Crystal & Case & Theory & Remark & Result \\
\hline
oxygen interstitial defect in amorphous In-Ga-Zn oxide of metal composition In:Ga:Zn = 2:3:1 & at a site where it rests at charge 0 as a peroxide ion, with O bonded to Ga at 1.93 Å, Ga at 1.96 Å, and O bonded to Ga at 2.00 Å, Ga at 2.07 Å & DFT-HSE06 & a learned potential made the glass; not checked against measurements, and a related check on crystals missed; a single hole may be bound too weakly; one site in one model; includes a lasting rearrangement of the glass & effective electron correlation energy (U) -1.11 eV \\
sublimation of 2 HfCl$_{4}$(s) to Hf$_{2}$Cl$_{8}$(g) & chain structure, space group P2/c, 2 formula units per primitive cell & r²SCAN-D4//rev-vdW-DF2 & the same calculation in rev-vdW-DF2 missed its lab check on differences between like compounds & electronic sublimation energy (no vibrational corrections) 147.9 kJ mol⁻¹; molar enthalpy of sublimation at T = 298 K 143.0 kJ mol⁻¹ \\